First-principles data

Q: What does r2SCAN ΔSCF on r2SCAN+rVV10 geometries give for a Cl atom (bonded to 2 Zr of the surface) of reacted PCl3 (split into Cl2P (on O and Zr) and Cl (on Zr)) on pristine monoclinic ZrO2(-111) (areal coverage of 0.75 per square nanometer) (remark: its lab check passed, but had no case like this; other products may be lower)?
A: The Cl 2p3/2 BE (vs. E_vac of the adsorbate-free surface, one-point calibration to experiment) is 203.26 eV.

Q: What does ωB97M-V/SMD//B3LYP-D4 give for the cleavage of the Si–Si bond in the Si cluster model SiH2F-SiH3 by aqueous NH2O⁻ (with 3 extra explicit water molecules and 1 M etchant, via an associative route) (remark: this method missed its lab check; rough, as its top isn't a saddle)?
A: The Δ‡G at 25 °C (greatest increase from the reactants or any preceding local minimum, counting those off the path) is 75.8 kJ mol⁻¹, the log10 of the pseudo-first-order Eyring rate constant per bond in s⁻¹ at 25 °C and 1 mol/L etchant is -0.5 and the log10 k_Eyring (second order, per bond, k in L mol⁻¹ s⁻¹, dilute limit, 25 °C) is 7.9.